{"formula": "La2Pt6Sb", "sg": "C2/m, no. 12", "xc": "DFT-r2SCAN", "absorption of a small sphere in water (400 to 700 nm) [μm²/μm³]": 16, "absorption of a small sphere in water (700 to 1350 nm) [μm²/μm³]": 5.0}
{"formula": "Mn5ZnGa4", "sg": "P4/mmm, no. 123", "xc": "DFT-r2SCAN", "log moment slope with log volume": 0.87, "hydrostatic bulk modulus [GPa]": 90.9}